DFT results

Formula	System	Method	Remark	Result
InF<sub>3</sub>(01-12) slab	reaction In(OCH3)* + F* + Si(CH3)3(OCH3)(g) → In(OCH3)2* + SiF(CH3)3(g) at a top In atom (originally bonded to 6 F), lateral cell area of 1.17 nm²	rev-vdW-DF2//r²SCAN+rVV10	not checked against measurements	energy of reaction for ligand uptake -0.34 eV
3-layer MoSe<sub>2</sub> with AbA BcB CaC stacking	stacking read from the bottom up, capitals denote anions, electrostatically doped in a symmetric double-gate geometry, carrier temperature 300 K, ions clamped	r²SCAN+rVV10	not checked against measurements; rough if the carriers fill a light pocket	E<sub>F</sub> relative to the VBM (p<sub>s</sub> = 3×10¹³ cm⁻²) -66 meV; E<sub>F</sub> relative to the VBM (p<sub>s</sub> = 1×10¹³ cm⁻²) -8 meV; E<sub>F</sub> relative to the VBM (p<sub>s</sub> = 0.3×10¹³ cm⁻²) 32 meV; E<sub>F</sub> − E<sub>CBM</sub> at an electron doping of 0.3×10¹³ cm⁻² -73 meV; E<sub>F</sub> − E<sub>CBM</sub> at an electron doping of 1×10¹³ cm⁻² -41 meV; E<sub>F</sub> − E<sub>CBM</sub> at an electron doping of 3×10¹³ cm⁻² -9 meV
fragmentation of surface-bound SiBr<sub>3</sub>CH<sub>3</sub> into surface-bound SiBr<sub>3</sub> and CH<sub>3</sub> on the silicon-terminated (10-11) face of MoSi<sub>2</sub> in its hexagonal form	-	r²SCAN+rVV10//rev-vdW-DF2	not checked against measurements; the surface itself rearranges	ΔE<sub>rxn</sub> (species adsorbed separately) -0.52 eV
Mo(110) slab with a p(2×1) array of O adatoms in threefold-coordinated hollows (½ monolayer)	Al atom (in C4H10Al; bonded to 2 C, and to 2 O of the surface) of reacted AlEt3 (split into C4H10Al (on O) and C2H5 (on Mo)), 0.89 nm⁻² coverage	r²SCAN ΔSCF on r²SCAN+rVV10 geometries	its lab check passed, but had no case like this; its calibration, in a metal, may not carry over; other products may be lower	Fermi-referenced Al 2p3/2 XPS binding energy calibrated to a single measured peak 73.06 eV